DFT results

clean α-Al$_2$O$_3$(0001) surface, reaction AlCl3(TMEDA)* + 3 H* (on O) → Al vacancy holding 3 H + AlCl3(TMEDA)(g) (TMEDA = tetramethylethylenediamine) at a top Al atom (originally bonded to 3 O), lateral cell area of 1.37 nm² by rev-vdW-DF2//r²SCAN+rVV10 (remark: not checked against measurements; a state may be metastable) => desorption energy of the etch product 2.10 eV
α-cristobalite SiO2(101) with 4.9 single silanols per nm², etch step (*O)3Si(OH) + HCl(g) → (*O)2SiCl(OH) + *OH (HCl breaking the Si-O back bond), 1.63 nm² cell by r²SCAN+rVV10 => Si-Cl distance at the transition state (a bond that the reaction forms) 2.22 Å, O-H distance at the transition state (a bond that the reaction forms) 0.98 Å, Cl-H distance at the transition state (a bond that the reaction breaks) 2.13 Å, Si-O distance at the transition state (a bond that the reaction breaks) 1.97 Å, lower bound on the transition state's imaginary frequency 33 cm-1
Al-substituted m-phase ZrO$_2$ (P21/c) with an Al cation fraction of 6.25% and a compensating O-vacancy fraction of 1.56%, lattice-matched to the polar phase's (111) plane under +2% biaxial strain, own minimum-energy orientation, cation disorder from a single Zr$_{30}$Al$_2$O$_{63}$ SQS by r²SCAN+rVV10 => mean Born effective charge of Al 3.41 e, mean Born effective charge of Zr 5.27 e, mean Born effective charge of O -2.62 e
interstitial oxygen impurity at the 31° asymmetrical ($\bar{5}$ $\bar{3}$ 4)/($\bar{3}$ 2 1) boundary in CuAl$_2$ (θ phase), site ranked 12 of 88 by stability with a machine-learned interatomic potential (1 = most stable), 0.91 solute atoms/nm² by r²SCAN + Landauer transport (remark: this method missed its lab check on pure metals' clean boundaries) => specific resistance added to the clean boundary's 0.053 fΩ m², specific resistance 1.05 fΩ m², mean electron reflection probability (incident from the (-5 -3 4) grain) 50.7 %, mean electron reflection probability (incident from the (-3 2 1) grain) 49.1 %, Landauer conductance per area 0.4744 ×10¹⁵ S/m²